Calculated properties

With evGW@r²SCAN, we obtain for monoclinic SrNa2SiSSe3 [Cm, no. 8] a calculated E_gap of 4.35 eV.
With MS-B86bl, we obtain for AuCd5 [P-62m] an electronic density of states near the Fermi level (within about 0.2 eV) of 0.202 states/eV per atom.
With HSE06, we obtain for monoclinic TiB3N4 [Pm, no. 6] a V/N of 7.7 Å^3/atom.
Calculations on tetragonal HfNi2B2 [I4/mmm, no. 139] with LDA (remark: doubtful: it includes the strain energy of another functional's geometry) yield a formation energy per atom of -0.77 eV per atom.